| Crystal | Space group | Method | Remark | Formation energy from the elements [eV per atom] |
|---|---|---|---|---|
| Al₆PAs₂Sb₃ | P3m1 | PET-OMat-S (machine-learned potential) | - | -0.3 |
| Ga₃Al₃Sb₅As | P3m1 | PET-MAD-S 1.6 (machine-learned potential) | - | -0.3 |
| Sr₄CdHgAs₄ | Cm | r2SCAN+D4+SOC | doubtful: it includes the strain energy of another functional's geometry | -1.1 |
| NbWB₂ | Amm2 | MACE-MPA-0 (machine-learned potential) | - | -0.6 |
| Ti2SnS3Se3 | P3m1 | rVV10 | - | -0.9 |
| RaBe₂AsP | Cmcm | r2SCAN+SOC | doubtful: it includes the strain energy of another functional's geometry | -0.8 |
| AgTlGeSe₄ | I4̄ | vdW-DF-cx | doubtful: it includes the strain energy of another functional's geometry | -0.2 |
| MgPb₂S₂Se | Immm | DFT (PBEsol) | - | -0.8 |
| Al₂B₂NAs₃ | Cm | r2SCAN meta-GGA | - | -0.2 |
| Zr3P4 | R-3m | DFT (PBEsol) | - | -0.9 |
| GdSnO | P4/nmm | r2SCAN meta-GGA | - | -2.3 |
| Cu₂MgSiTe₄ | I4̄2m | r2SCAN meta-GGA | - | -0.3 |
| Li4Sr3SnGeN6 | Cm | DFT-LDA | doubtful: it includes the strain energy of another functional's geometry | -0.7 |
| BaRuRhP2 | I-4m2 | TPSS | - | -1.0 |
| Y₆SbO₁₂ | R3̄ | HSE06 hybrid DFT | - | -3.2 |
| TiTaNbAl₅ | P4/mmm | DFT (PBEsol) | - | -0.3 |